First-principles data

1. In-Ga-Zn oxide (amorphous, 3:2:1 metal atomic ratio), O atom (bonded to 3 In and 1 Zn; 2.29 Å from the defect) at interstitial H (charge +1; as a hydroxyl; nearest metals Zn at 2.3 Å, Ga at 2.4 Å, In at 2.6 Å, Ga at 3.0 Å and In at 3.0 Å): r2SCAN (remark: such values missed their lab check; a learned potential made the glass) nuclear quadrupole coupling constant C_Q of ¹⁷O 2.92 MHz, quadrupolar asymmetry parameter ηQ 0.72
2. amorphous In-Ga-O with In:Ga = 1:5, O atom (of a hydroxyl; neighbours Ga at 1.94 Å (which has 5 O), Ga at 2.02 Å (5 O); H at 0.974 Å; 0.97 Å from the defect) at interstitial H (charge +1; as a hydroxyl; nearest metals Ga at 2.4 Å, Ga at 2.5 Å, Ga at 2.9 Å, In at 3.0 Å and Ga at 3.1 Å): HSE06 on r2SCAN geometries (remark: such values missed their lab check; a learned potential made the glass; includes a lasting rearrangement of the glass) nuclear quadrupole coupling constant C_Q of ¹⁷O -5.88 MHz, quadrupolar asymmetry parameter ηQ 0.70